IrInH6 in C2 by r2SCAN+rVV10 -> electron mass (along b) 0.43 m_e, electron mass (at 8° from the normal to the ab plane) 0.71 m_e, electron mass (at 8° from a) 2.6 m_e
Tl3PbBr5 in P212121 by r2SCAN+rVV10 -> electron mass (along c) 0.81 m_e, electron mass (along b) 0.85 m_e, electron mass (along a) 1.0 m_e
Cs3Na3CdBr8 in R-3m by r2SCAN+rVV10 -> electron mass (in the ab plane) 0.46 m_e, electron mass (along c) 0.52 m_e
monoclinic Na<sub>2</sub>S<sub>3</sub> in C2/c by r²SCAN -> electron mass (along [101]) 0.37 m_e, electron mass (along b) 3.4 m_e, electron mass (at 6° from [10−1]) 23 m_e
Sr3EuIrO6 in R-3c by r²SCAN -> electron mass (along c) 5.2 m_e
triclinic Ca<sub>4</sub>Nb<sub>2</sub>O<sub>9</sub> in P-1 by r²SCAN -> electron mass (at 15° from [1−11]) 0.77 m_e, electron mass (at 10° from [11−1]) 1.2 m_e
orthorhombic CuPdO<sub>2</sub> in Pmna by r²SCAN -> electron mass (along b) 1.8 m_e, electron mass (along a) 1.9 m_e, electron mass (along c) 3.4 m_e
C4H12N2O8P2Zn2 in P-1 by r2SCAN+rVV10 -> electron mass (at 4° from [101]) 0.58 m_e, electron mass (at 26° from the normal to the bc plane) 0.69 m_e, electron mass (at 9° from the normal to the ac plane) 1.7 m_e
monoclinic CeYCl<sub>5</sub> in P2<sub>1</sub>/m by r2SCAN+U -> electron mass (along b) 5.7 m_e
monoclinic K<sub>2</sub>AuPO<sub>4</sub> in P2<sub>1</sub>/m by r²SCAN -> electron mass (at 11° from [101]) 0.67 m_e, electron mass (along b) 1.1 m_e, electron mass (at 22° from [10−1]) 2.0 m_e
rhombohedral FrBiS<sub>2</sub> in R-3m by r2SCAN+rVV10 -> electron mass (in the ab plane) 0.19 m_e, electron mass (along c) 1.2 m_e
triclinic MoSe<sub>4</sub>Br in P-1 by r2SCAN+rVV10 -> electron mass (at 6° from the normal to the ab plane) 0.35 m_e, electron mass (at 14° from b) 1.1 m_e, electron mass (at 5° from a) 1.7 m_e
MgCdS2 in Pna21 by r²SCAN -> electron mass (along c) 0.25 m_e, electron mass (along b) 0.26 m_e, electron mass (along a) 0.27 m_e
monoclinic C<sub>4</sub>H<sub>4</sub>Br<sub>2</sub>O<sub>4</sub> in P2<sub>1</sub>/c by r2SCAN+rVV10 -> electron mass (at 13° from the normal to the bc plane) 3.1 m_e, electron mass (along b) 4.5 m_e, electron mass (at 13° from c) 6.0 m_e
orthorhombic Rb<sub>2</sub>SrCdP<sub>2</sub> in Pmc2<sub>1</sub> by r2SCAN+rVV10 -> electron mass (along a) 0.14 m_e, electron mass (along c) 0.25 m_e, electron mass (along b) 0.28 m_e
hexagonal Ca<sub>2</sub>V<sub>3</sub>O<sub>8</sub> in P6<sub>3</sub> by r2SCAN+U -> electron mass (in the ab plane) 7.7 m_e
rhombohedral KTlAg<sub>2</sub>Cl<sub>6</sub> in R3 by r2SCAN+rVV10 -> electron mass (in the ab plane) 0.66 m_e, electron mass (along c) 0.99 m_e
orthorhombic BiAuO<sub>3</sub> in Pnma by r2SCAN+rVV10 -> electron mass (along b) 0.87 m_e, electron mass (along c) 1.2 m_e, electron mass (along a) 5.7 m_e
tetragonal LiTlZn<sub>2</sub>O<sub>4</sub> in I-42m by r²SCAN -> electron mass (in the ab plane) 0.21 m_e, electron mass (along c) 0.24 m_e
tetragonal RbBaPaS<sub>4</sub> in I4mm by r2SCAN+rVV10 -> electron mass (in the ab plane) 1.8 m_e
monoclinic NaAuSe<sub>2</sub> in P2<sub>1</sub>/c by r²SCAN -> electron mass (at 15° from the normal to the ab plane) 0.68 m_e, electron mass (along b) 1.4 m_e, electron mass (at 15° from a) 2.2 m_e
tetragonal Tl<sub>2</sub>CuBr<sub>4</sub> in P4/mmm by r2SCAN+rVV10 -> electron mass (in the ab plane) 4.8 m_e
orthorhombic RbURuO<sub>6</sub> in Imma by r²SCAN -> electron mass (along c) 2.7 m_e, electron mass (along a) 3.4 m_e, electron mass (along b) 4.3 m_e
tetragonal NaGaI<sub>2</sub> in P4/mmm by r2SCAN+rVV10 -> electron mass (in the ab plane) 0.21 m_e, electron mass (along c) 0.85 m_e
orthorhombic Rb<sub>4</sub>As<sub>3</sub> in Cmcm by r2SCAN+rVV10 -> electron mass (along a) 0.47 m_e, electron mass (along c) 1.8 m_e, electron mass (along b) 41 m_e
triclinic C<sub>7</sub>H<sub>5</sub>BrClNO<sub>2</sub> in P1 by r2SCAN+rVV10 -> electron mass (at 21° from [110]) 3.1 m_e, electron mass (at 19° from [1−10]) 4.1 m_e
TlBa2DyS5 in Cmc21 by r2SCAN+rVV10 -> electron mass (along a) 0.19 m_e, electron mass (along c) 0.27 m_e, electron mass (along b) 0.48 m_e
RbBaSb in P63/mmc by r2SCAN+rVV10 -> electron mass (in the ab plane) 0.41 m_e, electron mass (along c) 0.22 m_e
HgTiMoO6 in P3 by r²SCAN -> electron mass (in the ab plane) 1.3 m_e, electron mass (along c) 1.0 m_e
perovskite SrTaO<sub>2</sub>N by r²SCAN -> electron mass (in the ab plane) 0.39 m_e, electron mass (along c) 1.1 m_e
monoclinic C<sub>11</sub>H<sub>13</sub>BrO<sub>2</sub>Se in Cc by r2SCAN+rVV10 -> electron mass (along c) 0.84 m_e, electron mass (normal to the bc plane) 11 m_e
orthorhombic CsNbSe<sub>3</sub> in Cmc2<sub>1</sub> by r2SCAN+rVV10 -> electron mass (along c) 0.44 m_e, electron mass (along a) 3.3 m_e, electron mass (along b) 5.4 m_e